DFT results

When the bimolecular oxidative-addition reaction between Mo(C₆H₆)(CO)₂(g) and SiH₂Cl₂(g) producing Mo(SiH₂Cl)(C₆H₆)Cl(CO)₂(g) is calculated with transition-state theory with Eckart tunneling on ωB97M-V//ωB97X-D3(BJ) (remark: this method missed its lab check on rates; part of the path wasn't followed, so the barrier may be higher; overstated, as the saddle lies below the reactants; may be far slower at low pressure), the log10 of the per-collision reaction probability at 100 °C in the high-pressure limit is -0.2, the log10 of the per-collision reaction probability at 200 °C in the high-pressure limit is -1.2, the log10 of the per-collision reaction probability at 300 °C in the high-pressure limit is -2.1 and the log10 of the per-collision reaction probability at 400 °C in the high-pressure limit is -2.7.

When the reaction of W(CH₃)₄(OH)₂ with H₂O to form W(CH₃)₃(OH)₃ and CH₄ in the gas phase is calculated with transition-state theory with Eckart tunneling on ωB97M-V//ωB97X-D3(BJ) (remark: this method missed its lab check on rates), the log10 of the per-collision reaction probability at 100 °C in the high-pressure limit is -12.4, the log10 of the per-collision reaction probability at 200 °C in the high-pressure limit is -10.9, the log10 of the per-collision reaction probability at 300 °C in the high-pressure limit is -9.9 and the log10 of the per-collision reaction probability at 400 °C in the high-pressure limit is -9.1.